Within ωB97X-D3(BJ), gaseous IrCp(CO)(N2)⁺ (doublet, cation of: carbonyl(cyclopentadienyl)(dinitrogen)iridium) is found to have a Hirshfeld spin on the bound CO of 0.10 and a Hirshfeld spin population on the dinitrogen ligand of 0.07.